Computed values

optB88-vdW//rev-vdW-DF2 gives SiHCl3 adsorbed on Si-terminated tetragonal MoSi2(112) precovered with 3.6 (Cp) per nm² (A = 1.65 nm²) (remark: the same calculation in rev-vdW-DF2 missed its lab check on clean surfaces; the search may have missed a lower arrangement of the layer; the clean surface's cell may differ in width) a change in adsorption energy from the clean surface (positive if weaker) of 0.01 eV.
r2SCAN on r2SCAN+rVV10 geometries predicts that a surface Si atom (bonded to 4 Ni and Si, and to N of the adsorbate; level with the adsorbate-free surface's top heavy atom) beside intact adsorbed SiH3(NMe2) on pristine NiSi(010) in the Pnma setting with b as the smallest lattice parameter (adsorbate coverage of 0.89 per nm²) (remark: the thin slab distorts; the surface is metastable, as it has a lower form) has a Bader charge of Si (ground state) of 0.78 e and a Bader charge of Si (with the core hole, counting its charge) of 0.03 e.
HSE06-D3(BJ)//r2SCAN+rVV10 predicts that the reaction O-H* + GaI3 → O-GaI2* + HI (first ligand exchange) on β-phase Ga2O3(010) surface after hydroxylation, with areal densities of 5.8 nm⁻² for terminal OH and 5.8 nm⁻² for bridging OH (surface supercell of 1.37 nm²) (remark: not checked against measurements) has an adsorption energy before reaction (negative if bound) of -1.97 eV, a reaction energy (from the separated reactants to the separated products) of -1.15 eV, a reaction energy (from the separated reactants to the adsorbed products, before desorption) of -1.24 eV and a desorption energy of the gaseous product of 0.10 eV.
G0W0@ωB97X-D3(BJ)//ωB97X-D3(BJ) predicts that gaseous Si(NH2) (name: amidosilicon) (remark: not checked against measurements) has a binding energy of occupied level 7 (counted from the highest, with levels of like energy grouped) of 27.1 eV.
HSE06//r2SCAN+rVV10 predicts that the reaction HCl(g) → Cl(surface) + 1/2 H2(g) on diamond(100)(2×1) + 15.8 Cl/nm², adsorbed on the bare symmetric-dimer surface (cell area 1.01 nm²) (remark: r2SCAN+rVV10 missed its lab check on metals; a rebuilt layer, which a real surface needn't reach; r2SCAN+rVV10's magnetism here may be an artefact) has a mean reaction energy (from zero up to this coverage) of 0.23 eV.
ωB97M-V//ωB97X-D3(BJ) gives the gas-phase protolysis Nb((CH3)3CN)(N(CH3)2)3 + CH3CH(CH3)OH → Nb(CH3CH(CH3)O)((CH3)3CN)(N(CH3)2)2 + HN(CH3)2 (remark: this method missed its lab check on transition metals' reaction enthalpies) a reaction enthalpy at 298 K of -65.1 kJ/mol, a Gibbs energy of reaction at 100 °C and 1 bar of -64.9 kJ/mol, a Gibbs energy of reaction at 200 °C and 1 bar of -64.0 kJ/mol, a Gibbs energy of reaction at 300 °C and 1 bar of -62.8 kJ/mol and a Gibbs energy of reaction at 400 °C and 1 bar of -61.6 kJ/mol.
rev-vdW-DF2 gives Al(CH3)3Cl adsorbed on Al/Cu-terminated η2-CuAl(001) (axes b < c < a) a shortest bond from adsorbate C to surface Al of 2.07 Å, a shortest bond from adsorbate Cl to surface Al of 2.45 Å, a longest Al-C bond length within the adsorbate of 2.24 Å and a Al-Cl bond length within the adsorbate of 2.31 Å.
harmonic transition-state theory on rev-vdW-DF2 gives the reaction Hf(CpH)Cl* → Hf(CpH)* + Cl* on Hf/N-terminated HfN(100) (remark: this method missed its lab check on barriers) a log10 of the forward rate constant in s⁻¹ (200 °C) of 3.1, a log10 of the forward rate constant in s⁻¹ (300 °C) of 4.8, a log10 of the forward rate constant in s⁻¹ (400 °C) of 6.0 and a log10 of the backward rate constant in s⁻¹ (300 °C, per site at unit coverages) of 9.2.
TASK on r2SCAN+rVV10 geometries gives a short-circuited metal-insulator-metal stack of Ir(110), tetragonal P42/nmc HfO2(100) and Ir(110) (8 cation planes, same lattice as the polar phase, pseudocubic indices, fourfold axis parallel to the film plane along the polar phase's long axis, fcc Ir electrodes strained onto the film, abrupt monodomain) (remark: not checked against measurements) an out-of-plane electric field in the film (magnitude) of 0.2 MV/cm.
PBE0-D3(BJ)//ωB97X-D3(BJ) gives NH3 oxidative addition at the (acac)Cu fragment to form (acac)CuH(NH2) in the gas phase (acac: acetylacetonate) (remark: the same calculation in ωB97M-V missed its lab check on activation energies) an activation enthalpy at 298 K (from separated reactants, triplet path) of 222.7 kJ/mol.
r2SCAN gives an O atom (of a hydroxyl; neighbours Ga at 2.03 Å (which has 3 O), Ga at 2.05 Å (5 O), Ga at 2.18 Å (5 O); H at 0.987 Å; 0.99 Å from the defect) at interstitial H (charge -1; as a hydroxyl; nearest metals Ga at 2.5 Å, Ga at 2.5 Å, Ga at 2.6 Å, Ga at 2.6 Å and Ga at 3.0 Å) in amorphous In-Ga oxide (In:Ga = 1:5) (remark: not checked against measurements; a learned potential made the glass; metals trap two of the electrons, and in HSE06 such forms are almost never as stable as charge +1; without the cell's charged background, about 0.2 eV higher per unit of positive charge; with the core hole its sign may differ) an initial-state O 1s binding-energy shift (relative to its element's mean in the defect-free film) of 0.99 eV and an initial-state O 1s binding-energy shift (relative to the same atom without the defect) of 1.39 eV.
r2SCAN+rVV10//rev-vdW-DF2 predicts that the reaction Ti(N(CH3)2)4(g) + 2 SiH3Cl(g) → TiSi2(s) + 2 HN(CH3)2(g) + 2 CH3NCH2(g) + 2 H2(g) + 2 HCl(g) (remark: this method missed its lab check, putting depositions too far uphill) has an electronic reaction energy of 4.07 eV, a reaction free energy with each gas at 1 bar (200 °C) of 0.75 eV, a reaction free energy with each gas at 1 bar (300 °C) of 0.10 eV and a reaction free energy with each gas at 1 bar (400 °C) of -0.54 eV.
PBEsol ΔSCF on r2SCAN+rVV10 geometries gives an N atom (bonded to 2 N, and to Ti of the surface) of intact adsorbed benzotriazole on bare TiO2 anatase (101) surface (adsorbate coverage of 0.86 per nm²) (remark: its lab check passed, but had no case like this) a core-level N 1s binding energy (from the vacuum level of the adsorbate-free surface, calibrated to one measured line) of 406.21 eV.
HISS predicts that Zr on Si's site next to interstitial O in alpha-quartz SiO2 in P3221 (net spin 1 μB at charge -1 and 0 μB at charge -2, in a metastable form at charge -2) has a mass-weighted displacement ΔQ between the charge states (-1/-2) of 12.39 amu^½ Å and a largest displacement of an atom between the charge states (-1/-2) of 2.14 Å.
HSE06 predicts that B on Si's site next to S on Si's site in diamond cubic Si in Fd-3m (in its lowest form at each charge) has a relaxation volume (charge 0) of -12.7 Å³, a slope of the formation energy with tensile biaxial strain in the (001) plane (charge 0) of 98 meV/%, a slope of the formation energy with tensile strain under uniaxial stress along [110] (charge 0, minimum over orientations) of -2 meV/% and a slope of the formation energy with tensile strain under uniaxial stress along [110] (charge 0, maximum over orientations) of 94 meV/%.
r2SCAN predicts that Ga-site Mn at a perfect 60° dislocation with Ga core in cubic gallium monoarsenide (GaAs) in F-43m, #216 (Burgers vector 1/2⟨110⟩, line along ⟨110⟩, glide plane (111), core structure: glide set, with a 5/7 ring and a single period, one defect per 16.0 Å of line) has a distance from Mn to its nearest atom (in the bulk, charge -1) of 2.49 Å, a Löwdin charge of Mn (in the bulk, charge -1) of 1.06 e and a Hirshfeld moment of Mn (in the bulk, charge -1) of 4.35 μB.